Calculated properties

formula, system, method, remark, result
the reaction Co(tmeda)Cl* + AlH3Cl* → CoH(tmeda)Cl* + AlH2Cl* on Al/Co-terminated CoAl(110), tmeda: tetramethylethylenediamine, optB88-vdW//rev-vdW-DF2, "the same calculation in rev-vdW-DF2 missed its lab check; a lower minimum lies just before the saddle; only an estimate, as no saddle converged", transition-state energy relative to the separately adsorbed reactants 0.02 eV
amorphous Ga2O3, "Ga atom (bonded to 6 O; 3.13 Å from the defect) at an O vacancy (charge +2; the missing O was bonded to 3 Ga; nearest metals Ga at 2.1 Å, Ga at 2.1 Å, Ga at 2.2 Å, Ga at 3.1 Å and Ga at 3.1 Å)", LAK on r²SCAN geometries, such values missed their lab check; a learned potential made the glass, ⁷¹Ga NMR quadrupolar coupling parameter C_Q 10.3 MHz
gaseous RhF2(NH2), name: amidodifluororhodium, G0W0@ωB97X-D3(BJ)//ωB97X-D3(BJ), not checked against measurements; a ground state's spin is unsure, "electron binding energy of occupied level 1, numbered downward from the highest with degenerate levels taken together 10.2 eV; electron binding energy of occupied level 2, numbered downward from the highest with degenerate levels taken together 10.2 eV; electron binding energy of occupied level 3, numbered downward from the highest with degenerate levels taken together 10.7 eV; electron binding energy of occupied level 4, numbered downward from the highest with degenerate levels taken together 10.8 eV; electron binding energy of occupied level 5, numbered downward from the highest with degenerate levels taken together 10.9 eV; electron binding energy of occupied level 6, numbered downward from the highest with degenerate levels taken together 11.1 eV"
amorphous In-Ga-Zn oxide (In:Ga:Zn = 10:1:1), "O atom (bonded to 3 In; 3.91 Å from the defect) at an O vacancy holding one H (charge -1; as H on metal; the missing O was bonded to 3 In and 1 Ga; nearest metals In at 1.8 Å, Ga at 1.9 Å, In at 2.4 Å, In at 2.8 Å and In at 3.4 Å)", LAK on r²SCAN geometries, "such values missed their lab check; a learned potential made the glass; it may ionize in a larger cell; metals trap two of the electrons, and in HSE06 such forms are almost never as stable as charge +1", C_Q(¹⁷O) 4.89 MHz
bare MgO(100), "etch step SOCl2(g) → Cl (on 1 Mg) + SOCl (on 2 Mg and 1 O), with the surface's Mg-O parted (SOCl2 breaking its S-Cl bond), 1.41 nm² cell", rev-vdW-DF2//r²SCAN+rVV10, not checked against measurements; a lower path may exist, energy barrier from the adsorbed reactants to the transition state 0.70 eV; ΔE‡ measured from the separated reactants 0.03 eV; reverse activation energy 1.19 eV; overall forward barrier (maximum energy rise between any two states in reaction order) 0.70 eV
amorphous In-Zn oxide (In:Zn = 1:2), "O atom (bonded to 1 In and 3 Zn; 2.65 Å from the defect) at an O vacancy (charge +2; the missing O was bonded to 1 In and 3 Zn; nearest metals Zn at 2.0 Å, Zn at 2.1 Å, Zn at 2.5 Å, In at 2.8 Å and In at 2.9 Å)", r²SCAN, "not checked against measurements; a learned potential made the glass; includes a lasting rearrangement of the glass; without the cell's charged background, about 0.2 eV higher per unit of positive charge; with the core hole its sign may differ", "initial-state ΔBE(O 1s) vs. the O mean in the defect-free film 0.46 eV; ΔEB(O 1s, initial state) with respect to the same site in the defect-free cell 0.36 eV"
Ge in place of one Ti atom 4.2 Å below the Si-terminated C49-TiSi2(021) surface, axes a < c < b, r²SCAN+rVV10 on rescaled rev-vdW-DF2 geometries, the same calculation in rev-vdW-DF2 missed its lab check on pure metals; the real surface would probably be partly covered by its own adatoms, E_f(Ge_Ti) with respect to solid Ge and Ti 5.24 eV
gaseous Hf(allyl)(NMe2)3, name: (allyl)tris(dimethylamido)hafnium, ωB97M-V//ωB97X-D3(BJ), not checked against measurements, vertical IP 7.27 eV; adiabatic ionization potential 6.69 eV; adiabatic electron affinity 0.10 eV; first VDE of the corresponding monoanion 0.89 eV